Computed values

compound & symmetry & system & method & result \\
\hline
rhombohedral Al3As4Ga2P & R3m & (11-20)-oriented surface, thickness t = 4.0 Å & HISS & theoretical minimum direct energy gap 3.053 eV \\
monoclinic S2Sb4SeTe3 & Cm & nanosheet, 1L nanosheet & HSE06+D3(BJ) & theoretical minimum direct energy gap 1.377 eV; mh* (harmonic average over directions) 0.552 m₀ \\
tetragonal CaCs2I4 & I4/mmm & (100)-oriented surface, thickness t = 9.1 Å & HISS & theoretical minimum direct energy gap 4.828 eV \\
orthorhombic CeO4Sr2 & Pbam & (100)-oriented surface, thickness t = 15.2 Å & hybrid DFT (HSE06) & theoretical minimum direct energy gap 3.427 eV \\
orthorhombic AsGa2InN2 & Imm2 & (100)-oriented surface, thickness t = 3.4 Å & hybrid DFT (HSE06) & theoretical minimum direct energy gap 1.146 eV \\
trigonal ordered InTe0.5Se0.5 & P-3m1 & - & GW (G0W0@HSE06) & theoretical minimum direct energy gap 1.199 eV \\
monoclinic Ag2GaInSe2Te2 & C2 & (100)-oriented surface, thickness t = 15.6 Å & DFT (r2SCAN) & theoretical minimum direct energy gap 0.456 eV \\
monoclinic AsB4P2Sb & Cm & (010)-oriented surface, thickness t = 5.0 Å & hybrid DFT (HSE06) & theoretical minimum direct energy gap 0.618 eV \\
Pb2CdSeTe2 & C2/m & (110) surface, 8.3 Å film & TPSS & theoretical minimum direct energy gap 1.505 eV \\
orthorhombic Al2As3B & Imm2 & - & HISS+SOC & theoretical minimum direct energy gap 2.096 eV \\
FrSnAs & P63mc & (10-10) surface, 7.3 Å film & hybrid DFT (HSE06) & theoretical minimum direct energy gap 0.766 eV \\
monoclinic O6Si2Zr & C2/c & - & hybrid DFT (HSE06) & theoretical minimum direct energy gap 6.955 eV \\